DFT results

crystal; space group; system; theory; remark; result
gas-phase dissociation ZnCl(Me-amd) → ZnCl + Me-amd; -; Me-amd: N,N'-dimethylacetamidinato; PBE0-D3(BJ)//ωB97X-D3(BJ); not checked against measurements; D_0 3.56 eV
H + Br system (two neutral atoms in free space); -; lowest state found, E_int/Vnn, with Vnn the nuclear repulsion energy; scalar-relativistic r2SCAN; not checked against measurements; screening function at r = 1.2 Å -0.00744
RuOF4(a) + SiH3(a) → RuOF3(a) + SiH3F(a) on a Ru(0001) surface; -; -; harmonic transition-state theory on rev-vdW-DF2; "this method missed its lab check on barriers; only an estimate, as no saddle converged; a reactant or product has no intact minimum"; "log10 of the forward reaction rate per site in s⁻¹ at unit coverages and 200 °C 7.1; log10 of the forward reaction rate per site in s⁻¹ at unit coverages and 300 °C 8.2; log10 of the forward reaction rate per site in s⁻¹ at unit coverages and 400 °C 8.9"
a-SiO2; -; reaction Si-O + HBr → Si-Br + H-O of one molecule with one Si-O bond, lowest of all such bonds tested; rev-vdW-DF2 on r2SCAN+rVV10 geometries; "the same calculation in r2SCAN+rVV10 missed its lab check on reaction energies; a learned potential made the glass"; product-state energy with the free molecule plus empty glass as the zero of energy (negative = more stable) -0.20 eV
bilayer H-WSTe (top, Te-W-S upward)/WSe2 (bottom) with stacking order AbA CbC; -; stacking order: bottom → top, anions: uppercase, in-plane lattices: strained to match; rev-vdW-DF2 with spin-orbit coupling; not checked against measurements; "valence band edge vs. the vacuum level above the top surface (at 0.06 of the way along Γ→K) -5.951 eV; fraction of the VBM probability density in layer 1 from the bottom 2 %; fraction of the VBM probability density in layer 2 from the bottom 98 %; conduction band minimum at K relative to the top vacuum level -5.148 eV; layer-projected weight of the conduction band minimum (CBM) on layer 1 from the bottom 100 %; layer-projected weight of the conduction band minimum (CBM) on layer 2 from the bottom 0.00 %"
amorphous Al2O3 with 7.2 OH per nm²; -; "reaction Mo(CO)6 → Mo(CO)5* + CO at a full inhibitor layer of (dimethylamino)dimethyl(octyl)silane (bound by SiMe2(nOct)(NMe2) + H* → SiC10H23* + C2H7N; 2.7 per nm²), less one molecule per cell,, 1.11 nm² cell"; r2SCAN+rVV10; "an unconfirmed saddle; one patch of a glass that a learned potential made; the slab has a lower form"; "dTS(Mo–O), reacting atoms 2.74 Å; dTS(Mo–C), reacting atoms 2.68 Å"
Pd2Be; I4/mmm; averaged over orientations, single crystal with fully diffuse surfaces; RPBE + a Boltzmann size-effect model; "not checked against measurements; its bulk resistivity comes from a calculation that missed its lab check"; "ρ(295 K) of a square wire, w = h = 5 nm 22.4 μΩ·cm; ρ(295 K) of a square wire, w = h = 10 nm 13.3 μΩ·cm; ρ(295 K) of a square wire, w = h = 20 nm 8.63 μΩ·cm; ρ(295 K) of a square wire, w = h = 50 nm 5.75 μΩ·cm"
amorphous In-Ga-Zn oxide (In:Ga:Zn = 4:2:3); -; "Ga atom (bonded to 4 O; to 5 O without the defect; 2.40 Å from the defect) at an O vacancy (charge +2; the missing O was bonded to 1 In, 2 Ga and 1 Zn; nearest metals In at 2.2 Å, Ga at 2.2 Å, Ga at 2.4 Å, Zn at 3.1 Å and Ga at 3.2 Å)"; HSE06 on r2SCAN geometries; "such values missed their lab check; a learned potential made the glass; the structure isn't a minimum in HSE06"; quadrupole interaction constant C_Q of the ⁷¹Ga nucleus 21.7 MHz